Simulation summary

Calculations on a two-dimensional (2D) nanosheet of MoTe₂ (double layer, 180° relative rotation, Te facing a hollow of the other layer) with LDA yield an interlayer binding energy of the bilayer of 0.162 J/m2.
Calculations on a two-dimensional (2D) nanosheet of CuI (2L, parallel orientation, I eclipsing I) with PET-MAD-S 1.6+D3(BJ) (machine-learned potential) yield an interlayer binding energy of the bilayer of 0.204 J/m2.
Calculations on a two-dimensional (2D) nanosheet of Bi₂SeTe₂ (bilayer, parallel stacking, Te over Se) with PBE+D3(BJ) yield an interlayer binding energy of the bilayer of 0.230 J/m2.
Calculations on a two-dimensional (2D) nanosheet of GaInSe₂ (double layer, 180° relative rotation, Se facing a hollow of the other layer) with PBEsol (remark: doubtful: it includes the strain energy of another functional's geometry) yield an interlayer binding energy of the bilayer of 0.039 J/m2.
Calculations on a two-dimensional (2D) nanosheet of GaInSSe (double layer, 180° relative rotation, Se facing a hollow of the other layer) with PBE+D3(BJ) yield an interlayer binding energy of the bilayer of 0.290 J/m2.
Calculations on a two-dimensional (2D) nanosheet of AsSbSe₂Te (2L, θ = 180°, Se atop Se) with PBE+D3(BJ) yield an interlayer binding energy of the bilayer of 0.237 J/m2.
Calculations on a two-dimensional (2D) nanosheet of GaSe (bilayer, parallel stacking, Se over Ga) with r2SCAN+D3(BJ) yield an interlayer binding energy of the bilayer of 0.253 J/m2.
Calculations on a two-dimensional (2D) nanosheet of BiScSe₂Te (180°-twisted bilayer with Te directly above non-interfacial Se) with PET-OMAD-S+D3(BJ) (machine-learned potential) yield an interlayer binding energy of the bilayer of 0.728 J/m2.
Calculations on a two-dimensional (2D) nanosheet of SbGaSe₂S (bilayer, parallel stacking, Se over S) with HSEsol (remark: doubtful: it includes the strain energy of another functional's geometry) yield an interlayer binding energy of the bilayer of 0.002 J/m2.
Calculations on a two-dimensional (2D) nanosheet of BiSbSe₂Te (two monolayers stacked with a 180° twist, selenium above tellurium) with PET-OMat-S+D3(BJ) (machine-learned potential) yield an interlayer binding energy of the bilayer of 0.350 J/m2.
With PBE+D3(BJ), we obtain for a two-dimensional (2D) nanosheet of Ga₂SeS (bilayer, parallel stacking, Se over S) an interlayer binding energy of the bilayer of 0.192 J/m2.
With PBE+D3(BJ), we obtain for a two-dimensional (2D) nanosheet of WS₂ (two monolayers stacked with a 180° twist, sulfur above tungsten) an interlayer binding energy of the bilayer of 0.530 J/m2.
Calculations on a sheet of Cd2PCl (two layers, parallel, Cd over a hollow) with SevenNet-0+D3(BJ) (machine-learned potential) yield an interlayer binding energy of the bilayer of 0.187 J/m2.
With SevenNet-l3i5+D3(BJ) (machine-learned potential), we obtain for a two-dimensional (2D) nanosheet of Bi₂Se₃ (parallel-stacked bilayer with Se directly above non-interfacial Se) an interlayer binding energy of the bilayer of 0.385 J/m2.
Calculations on a two-dimensional (2D) nanosheet of CdF₂ (2L, θ = 180°, F atop F) with LDA yield an interlayer binding energy of the bilayer of 0.078 J/m2.
With MACE-MPA-0+D3(BJ) (machine-learned potential), we obtain for a two-dimensional (2D) nanosheet of ZrS₂ (2L, θ = 180°, S atop S) an interlayer binding energy of the bilayer of 0.297 J/m2.